Task: estimate the ωB97M-V//PBE0-D3(BJ) result for the gas-phase reaction GaH2(NEtMe) → GaH2(NHMe) + C2H4 (remark: not checked against measurements).
Answer: ΔH_rxn at 298 K 77.1 kJ/mol, ΔG_r at 298 K and 1 bar 30 kJ/mol, ΔG_r at 500 K and 1 bar -3 kJ/mol and ΔG_r at 700 K and 1 bar -35 kJ/mol

Q: What does ωB97X-D3(BJ) give for gaseous HfCl3(NEtMe)⁺ (doublet, cation of: trichloro(ethylmethylamido)hafnium)?
A: The centre-to-ligand Hf–Cl distance is 2.291 Å, the R_Hf–N is 2.216 Å, the smallest chlorine–hafnium–chlorine angle is 111 deg, the maximum Cl-Hf-Cl angle is 116 deg, the smallest chlorine–hafnium–nitrogen angle is 102 deg and the maximum Cl-Hf-N angle is 110 deg.

Q: What does r2SCAN molecular dynamics give for the recoil ejection of H from the surface of clean Cu(111) surface after addition of 6.1 H/nm² (2.816 eV primary knock-on atom H in the topmost position, 3 H–Cu bonds to the slab, directed along the normal toward vacuum, 0.66 nm² cell, 0 K, one simulation)?
A: The maximum attractive force on the departing H atom is 1.99 eV/Å, the height gained by the hydrogen atom at the force maximum is 0.89 Å, the polar ejection angle θ as the H clears the surface is 3 deg, the E_∥ of H as it clears the surface is 0.00 eV, the slab KE as H clears the surface is 0.01 eV and the maximum substrate atom displacement at the moment of H escape is 0.02 Å.

Q: What does HSE06 on r2SCAN geometries give for an O atom (bonded to 2 In and 1 Ga; 3.67 Å from the defect) at interstitial H (charge -1; as a hydroxyl; nearest metals Ga at 2.4 Å, Zn at 2.5 Å, Zn at 2.5 Å, In at 2.6 Å and Ga at 2.8 Å) in amorphous In-Ga-Zn-O (In:Ga:Zn = 1:2:1) (remark: such values missed their lab check; a learned potential made the glass; metals trap two of the electrons, and in HSE06 such forms are almost never as stable as charge +1)?
A: The NQCC C_Q for ¹⁷O is 5.67 MHz.